Calculated properties

r²SCAN+rVV10 gives tetragonal HfSe (I41md) (remark: doubtful: the gap is so narrow that the bands may be crossed or inverted) a theoretical energy band gap of 0.02 eV.